## P4Se2S3 [C2/c], with the lattice vectors of As4Se2S3
HSE06+D3(BJ) results
theoretical energy gap: 1.42 eV

## GeSiC [I41md]
r²SCAN+SOC results
D(E) averaged from about 0.2 eV below to about 0.2 eV above E_F: 0.095 states/eV per atom

## Fe-Co-Ni compound Fe2CoNi [P4/mmm]
WC results
remark: doubtful: it includes the strain energy of another functional's geometry
ΔE_f: 0.04 eV/atom

## Rb3TeO3F3 [R3], with the lattice vectors of Cs3TeO3F3
DFT (PBEsol) results
elastic tensor component C33: 16.09 GPa
elastic tensor component C44: 11.19 GPa
Poisson's ratio from the Hill-averaged bulk and shear moduli: 0.238
v_L (polycrystal): 2.700 km s⁻¹
shear sound speed (polycrystalline): 1.584 km s⁻¹
θ_D^el: 188.7 K